{"formula": "amorphous Al2O3 with an OH coverage of 7.2 nm⁻²", "case": "etch step *Al + *OH + HF(g) + HF(g) → *Al-F + HF(g) + H2O(g) (HF turning OH into H2O, with a second HF as the proton's relay), 1.11 nm² cell", "xc": "r2SCAN+rVV10", "remark": "one patch of a glass that a learned potential made; the surface is metastable, as it has a lower form", "Al-F distance at the transition state (a bond that the reaction forms) [Å]": 2.33, "F-H distance at the transition state (a bond that the reaction forms) [Å]": 1.33, "O-H distance at the transition state (a bond that the reaction forms) [Å]": 1.23, "F-H distance at the transition state (a bond that the reaction breaks, shorter of two) [Å]": 1.02, "F-H distance at the transition state (a bond that the reaction breaks, longer of two) [Å]": 1.12, "O-Al distance at the transition state (a bond that the reaction breaks) [Å]": 1.80}
{"formula": "AlN(0001), with three F for every four top Al atoms", "case": "etch step *AlF2 + HF(g) → *AlF2-F + H (on 1 N) (HF splitting its H-F bond), 1.00 nm² cell", "xc": "r2SCAN+rVV10", "remark": "the polar slab has an unscreened field", "Al-F distance at the transition state (a bond that the reaction forms) [Å]": 1.80, "F-H distance at the transition state (a bond that the reaction breaks) [Å]": 1.08, "lower bound on the transition state's imaginary frequency [cm-1]": 707}